First-principles data

bare NiSi(010), in the setting Pnma, whose b is the shortest axis, C atom (bonded to 3 H and N; one of 2 alike) of intact adsorbed HNMe2, coverage 0.89 per nm² / r²SCAN ΔSCF on r²SCAN+rVV10 geometries (remark: its lab check passed, but had no case like this; the thin slab distorts; the surface is metastable, as it has a lower form) / carbon 1s electron binding energy below the Fermi level after calibration against a single experimental peak: 286.34 eV
gas-phase reaction PbBr → Pb + Br / ωB97M-V//PBE0-D3(BJ) (remark: spin-orbit coupling is treated only roughly) / bond-breaking enthalpy at 298 K: 253.4 kJ/mol / reaction Gibbs energy, Δ_rG, at T = 298 K and p = 1 bar: 230 kJ/mol / reaction Gibbs energy, Δ_rG, at T = 500 K and p = 1 bar: 214 kJ/mol / reaction Gibbs energy, Δ_rG, at T = 700 K and p = 1 bar: 198 kJ/mol
gaseous GeH(SiH3), name: hydrido(silyl)germanium / ωB97M-V//ωB97X-D3(BJ) / Ge 4p contribution to the orbital from which the electron is removed in vertical ionisation: 53 % / Si 3p contribution to the orbital from which the electron is removed in vertical ionisation: 19 % / Ge 4s contribution to the orbital from which the electron is removed in vertical ionisation: 13 % / H 1s contribution to the orbital from which the electron is removed in vertical ionisation: 9 % / fraction of the orbital vacated by vertical ionization not spanned by the occupied free-atom shells: 4 % / RMS radius of the orbital vacated by vertical ionization: 1.9 Å
hydroxylated monoclinic ZrO2(-111), with 4.5 bridging OH per nm², reaction O-H* + Mo(NMe2)4 → O-Mo(NMe2)3* + HNMe2 (Mo(NMe2)4 = tetrakis(dimethylamido)molybdenum), 1.33 nm² cell, gas at 10 Pa / transition-state theory on HSE06-D3(BJ)//r²SCAN+rVV10 (remark: r2SCAN+rVV10 missed its lab check on sticking probabilities; a lower path may exist; includes a rearrangement of the surface; its electronic state is in doubt) / log10 of the net turnover frequency in s⁻¹ at 150 °C, neglecting competing reactions: 3.9 / log10 of the net turnover frequency in s⁻¹ at 250 °C, neglecting competing reactions: 3.3 / log10 of the net turnover frequency in s⁻¹ at 350 °C, neglecting competing reactions: 1.9 / log10 of the net turnover frequency in s⁻¹ at 450 °C, neglecting competing reactions: 0.9